Calculated properties

We ran PBE+D3(BJ) on ordered In0.5Ga0.5Te (space group #160) and found that its mean atomic volume is 32.1 Å³/atom. We ran PET-OMat-S (machine-learned potential) on Mo2 Pd1 Ru1 (space group #123) and found that its elastic constant C11 is 180.6 GPa, its elastic constant C12 is 324.8 GPa, its elastic constant C13 is 115.3 GPa, its elastic constant C33 is 300.0 GPa, its elastic constant C44 is 79.96 GPa and its max. Γ phonon freq. (computed cell) is 237.8 cm-1.